{"compound": "ordered In₀.₇₅Al₀.₂₅Sb", "space_group": "Pmmm", "method": "PET-MAD-S 1.6 (machine-learned potential)", "remark": "doubtful: it relaxed to a cell whose proportions differ from the given one's by over 8%", "ΔHf [eV atom⁻¹]": 0.12}
{"compound": "HfVO₄ (hafnium vanadium oxide)", "space_group": "Pmc2₁", "method": "revTPSS", "remark": "doubtful: it includes the strain energy of another functional's geometry", "ΔHf [eV atom⁻¹]": -2.74}
{"compound": "hexagonal O₃W", "space_group": "P6/mmm", "method": "PBE+U", "calculated minimum direct band gap [eV]": 2.042, "measured": "O3W (P21/c): smallest direct gap = 3.5 eV (direct optical gap, photoelectrochemical)"}
{"compound": "Fe-Co-Ni compound Fe₈Co₇Ni", "space_group": "P4/mmm", "system": "at p = 3 GPa", "method": "MEAM (force field)", "atomic volume [A^3/atom]": 11.5}
{"compound": "GeMgN₂", "space_group": "R3m", "system": "+1.5% biaxial strain parallel to (0001)", "method": "PET-OMat-S (machine-learned potential)", "E(ε) − E(0) [meV atom⁻¹]": 4.999, "average in-plane stress (tensile positive) [GPa]": 4.272}
{"compound": "AsB₆N₃P₂", "space_group": "Cm", "system": "+2% biaxial strain parallel to (001)", "method": "DFT (LDA)", "calculated band gap [eV]": 0.00}
{"compound": "δ-Ni₂Si", "system": "+3% biaxial strain parallel to (001), zero out-of-plane strain", "method": "DFT-PBEsol", "mean density of states in a window of roughly ±0.4 eV centred on EF [states/eV per atom]": 0.436, "E(ε) − E(0) [meV atom⁻¹]": 25.71, "average in-plane stress (tensile positive) [GPa]": 12.19}
{"compound": "Au-Ag-In compound AuAg₉In₂", "space_group": "Cmmm", "system": "uniaxial [100] strain of -0.8%", "method": "PET-MAD-S 1.6 (machine-learned potential)", "E(ε) − E(0) [meV atom⁻¹]": 0.269, "stress along the uniaxial loading direction (positive for tension) [GPa]": -0.617}
{"compound": "MgZn5O6", "space_group": "Cm", "system": "-0.75% biaxial strain in the (001) plane", "method": "rigid-ion Morse (force field)", "atomic volume [A^3/atom]": 11.6}
{"compound": "Pb6Sn2Se3Te5", "space_group": "Amm2", "method": "DFT-PBEsol", "unit cell dimension a [Å]": 4.442, "b [Å]": 8.882, "cell parameter along the c axis [Å]": 25.10, "ρ [g/cc]": 7.900, "avg. NN distance rNN [Å]": 3.076, "shortest center-to-vertex distance in the Se coordination polyhedron [Å]": 2.992}
{"compound": "KOTeTi", "space_group": "Pmm2", "system": "+1% biaxial strain parallel to (010)", "method": "DFT-PBE", "d_max from Ti to its first coordination shell [Å]": 1.946, "ε⊥ (normal to the (010) plane) [%]": -0.985}
{"compound": "trigonal Te", "space_group": "P3121", "method": "PBE+D3(BJ)", "lowest optical phonon frequency at Γ (imaginary shown as negative) [cm^-1]": 81.62}